First-principles data

r2SCAN run on tetragonal Hf4NiAl (P4/mcc), neutral Ni-on-Al antisite defect, 24-atom cell finished: DOS near E_F (about ±0.4 eV) = 1.187 states/eV per atom
MS0 run on Zr2Ti3NbN6 (P3m1), neutral Nb-on-Ti antisite (site 3 of 3), 48-atom cell (remark: doubtful: the cells may differ in a second way, such as a distortion that only some of them made, so their differences needn't come from the stated change) finished: DOS near E_F (about ±0.4 eV) = 0.366 states/eV per atom
PBEsol run on δ-AuSn, Bi-for-Au substitution, 1 in 16 finished: DOS near E_F (about ±0.4 eV) = 0.385 states/eV per atom
PBEsol run on Zr4CoNi3 (Pmm2), Hf substituting for Zr (next to 4 Co and 3 Ni), 1 in 16 finished: DOS near E_F (about ±0.4 eV) = 0.788 states/eV per atom
HSE06 run on Ti4AlSnC2 (P-6m2) finished: DOS near E_F (about ±0.4 eV) = 0.317 states/eV per atom
HSE06 run on monoclinic TiNbO4 (Cm), N-for-O substitution (site 7 of 9), 4.17% N (remark: doubtful: the result may have an error that comes from the set-up or the analysis) finished: DOS near E_F (about ±0.4 eV) = 0.190 states/eV per atom
r2SCAN+D3(BJ) run on tetragonal Ti2In5 (P4/mbm) finished: DOS near E_F (about ±0.4 eV) = 0.615 states/eV per atom
PBEsol run on tetragonal Ni8Sb (I4/mmm), neutral Ni-site vacancy (next to 10 Ni and 2 Sb), 27-atom cell finished: DOS near E_F (about ±0.4 eV) = 1.520 states/eV per atom, spin polarization near the Fermi level = -21.92 %, total spin magnetic moment of the cell = 4.811 μ_B, maximum site-projected spin moment = 0.319 μ_B